DFT results

[r²SCAN molecular dynamics] bare W(100), one impact of a neutral 15 eV He atom, incident along the normal, on a line that passes 0.53 Å from W at the top and 1.73 Å from W 1.5 Å below the top, slab at 0 K (remark: one trajectory, not a mean): largest depth attained by He along the inward normal from the uppermost host atom (negative above it) = -0.94 angstrom, minimum projectile–W distance along the trajectory = 1.14 angstrom, energy of the most energetic W recoil in the target = 0.78 eV